First-principles data

We ran DFT-HSE06 on a Zr-on-Ta substitution (ZrTa) in TaWGe in P31m (1 out of 9) and found that its substitution energy E$_{sub}$ is -0.65 eV.